Calculated properties

compound & space group & case & functional & remark & formation energy [eV] \\
\hline
CaCdSi2O6 & C2/c & neutral Cd-on-Ca antisite, 40-atom cell, from the pure elements & r2SCAN & - & 4.6 \\
Zr3Si3N8 & R3 & neutral O interstitial, 28-atom cell, from the pure elements & r2SCAN & doubtful: it includes the strain energy of another functional's geometry & -1.5 \\
GeSb2Se2Te2 & R3m & neutral Te vacancy (next to 6 Sb), 28-atom cell, from the pure elements & LDA & doubtful: it includes the strain energy of another functional's geometry & 1.9 \\
ordered In$_{0.5}$Ga$_{1.5}$O$_3$ & R3, rhombohedral & neutral point defect V$_{\mathrm{Ga}}$ (site 2 of 3), vs. pure elements, 40 atoms/cell & PBEsol & - & 9.1 \\